DFT results

1. Ir3NiSi2 (P-4m2): PET-OMat-S (machine-learned potential) bulk modulus B_0 225 GPa